Computed values

Crystal & Space group & Case & Functional & Remark & Result \\
\hline
Sr2TiNbO6 & P4/mmm & -3% biaxial strain in the (001) plane, other dimensions held & r2SCAN & - & density of states within about 0.2 eV of the Fermi level 0.185 states/eV per atom \\
Pb7SnS4Se4 & Cmmm, #65 & - & PBEsol & without LO-TO splitting & top optical phonon 214 cm-1 \\